DFT results

Formula & System & Functional & Remark & ¹⁷O QCC (C_Q) [MHz] \\
\hline
amorphous InGaZnO4 cooled from the melt at 3 K/ps & O atom (bonded to 1 In, 1 Ga and 2 Zn; 2.73 Å from the defect) at an O vacancy holding two H (charge 0; as two H on metals; the missing O was bonded to 3 In and 1 Zn; nearest metals Zn at 1.9 Å, In at 2.2 Å, In at 2.2 Å, In at 2.3 Å and Ga at 3.1 Å) & LAK on r2SCAN geometries & such values missed their lab check; a learned potential made the glass & -2.87 \\